Pb4CaTe5 (I4/m) by r²SCAN -> energy at which optical absorption first reaches 10 per micrometre 1.748 eV, reflectance at 589 nm 58.58 %, refractive index n (λ = 589 nm) 6.332, extinction coefficient κ (λ = 589 nm) 2.718, refractive index n (λ = 193 nm) 0.880, extinction coefficient κ (λ = 193 nm) 1.543